## MgNiO2 (space group Pmmm), Cu substituting for Ni, 1 in 8
r2SCAN+rVV10 results
substitution energy: 1.3 eV

## NbNi4P2 (space group P42/mnm, no. 136)
LDA results
remark: doubtful: it includes the strain energy of another functional's geometry
formation energy: -0.7 eV per atom

## ZrNi4Ga (space group F-43m, no. 216), Cd_Ga, 1/4 substitution
MACE-MPA-0 (machine-learned potential) results
substitution energy: 0.5 eV

## TaSiC2 (space group Cm, no. 8), (010) slab, 4.9 Å slab
SOGGA results
density of states within about 0.2 eV of the Fermi level: 0.216 states/eV per atom

## ordered Ba0.5Ca0.5As (space group P-6m2, no. 187)
SCAN0 results
theoretical widest gap near the Fermi level: 1.389 eV
theoretical gap between filled and empty levels: 1.389 eV

## V2WSiGe5 (space group P1, no. 1)
r2SCAN results
theoretical band gap: 0.0 eV

## Ir4Bi3SbSe4 (space group R3, no. 146)
PET-MAD-S 1.6 (machine-learned potential) results
transverse speed of sound in a polycrystal: 2.475 km/s
elastic Debye temperature: 296.0 K

## Sr2Mg4Sn3Bi (space group P-4m2, no. 115), neutral V_Mg (site 2 of 3), supercell size: 30 atoms
r2SCAN results
mean outward shift of the defect site's first shell of neighbours: -0.048 Å
largest shift of a host atom: 0.191 Å

## Au4Cu (space group I4/mmm, no. 139)
PET-MAD-S 1.6 (machine-learned potential) results
bulk modulus: 124 GPa

## CaAsP2 (space group P-1, no. 2)
MS1 results
electron effective mass: 0.23 electron masses

## kappa-Co3AlC (space group Pm-3m)
WC results
density of states within about 0.4 eV of the Fermi level: 0.714 states/eV per atom

## CoPd3 (space group I4/mmm), (100) surface, 3.8 Å film
MEAM (force field) results
surface energy: 1.9 J/m²

## ZrNbB2 (space group Amm2, no. 38), neutral Nb_Zr, supercell size: 28 atoms
HSE06 results
density of states within about 0.4 eV of the Fermi level: 0.263 states/eV per atom

## BaV2O6 (space group C2/m, no. 12)
PBEsol+U results
theoretical widest gap near the Fermi level: 3.132 eV
theoretical gap between filled and empty levels: 3.132 eV

## ZrZn3 (space group Pm-3m), Ta substituting for Zr, 1 in 8
r2SCAN results
density of states within about 0.4 eV of the Fermi level: 0.574 states/eV per atom

## Ta10Nb, (001) surface slab, around 7 Å thick, {510} surface in the parent cubic setting, substitutional Ti on the outermost Ta sites
PBEsol results
mean distance to the nearest neighbour: 2.737 Å
height between the outermost atoms: 6.140 Å
distance from a replaced site to the nearest atom of the rest of the film: 2.709 Å

## Sn3TeSe3 (space group P21/m, no. 11), (001) slab, 11.6 Å slab
r2SCAN results
theoretical band gap: 0.0 eV

## Ta6Ru7 (space group R-3m, no. 166), (10-11) slab, 8.7 Å slab
r2SCAN results
density of states within about 0.2 eV of the Fermi level: 0.824 states/eV per atom

## scheelite-type ZrSiO4, Fe_Zr, 1/8 substitution
HSE06 results
theoretical widest gap near the Fermi level: 2.909 eV
theoretical gap between filled and empty levels: 0.000 eV
net spin moment of the cell: 5.996 μB
largest spin moment on one atom: 4.256 μB
lab value: undoped ZrSiO4 (body-centred tetragonal, I41/amd): band gap = 6.5 eV (approximate)

## ordered Cd1.5Zn0.5SnO4 (space group Pm, no. 6)
HISS results
theoretical widest gap near the Fermi level: 3.193 eV
theoretical gap between filled and empty levels: 3.193 eV

## YB2C2 (space group I4/mcm), (101) surface, 8.5 Å film
HSE06 results
remark: doubtful: it includes the strain energy of another functional's geometry
surface energy: 1.8 J/m²

## GaTeSiAs (space group P3m1, no. 156)
rev-vdW-DF2 results
volume: 26 Å³ per atom

## Ge7S3Se4 (space group Cm, no. 8), neutral V_Ge (site 5 of 7), pure-element reservoirs, 42-atom supercell
optB88-vdW results
remark: doubtful: it includes the strain energy of another functional's geometry
formation energy: 0.6 eV

## Cs2Cu3HfF12 (space group R-3m, no. 166), neutral F_i, supercell size: 36 atoms
r2SCAN results
remark: not the ground state
largest shift of a host atom: 0.864 Å

## MnNi2, (001) surface slab, around 11 Å thick, {100} surface in the parent cubic setting, substitutional Pd on the outermost Mn sites
HSE06 results
magnetic moment: 1.3 μB per atom

## Sc4AuZnGa2 (space group R-3m), neutral Sc-on-Au antisite, 32-atom cell, from the pure elements
HSE06 results
remark: doubtful: it includes the strain energy of another functional's geometry
formation energy: 2.3 eV

## Mg2Al2Se5 (space group P-3m1, no. 164), freestanding sheet, number of layers: 1
rVV10 results
ionization energy: 5.0 eV

## Mg3Sc3Pd2Au (space group P-62m, no. 189)
HSE06 results
theoretical band gap: 0.0 eV

## HgCr2O4 (space group Fd-3m), Zn substituting for Hg, 1 in 4
r2SCAN results
lattice constant a: 8.624 Å
mean distance from the doped site to its 4 nearest neighbours: 2.024 Å
change in volume per atom: -2.902 %

## thortveitite-type In2Ge2O7 (space group C2/m), Ag substituting for In, 1 in 6
r2SCAN results
substitution energy: 5.8 eV

## Ni5GeAs2 (space group Immm, no. 71), (001) slab, 16.8 Å slab
r2SCAN+rVV10 results
work function: 5.1 eV

## Ta2MoN3 (space group P-62m, no. 189)
r2SCAN+SOC results
formation energy: -1.0 eV per atom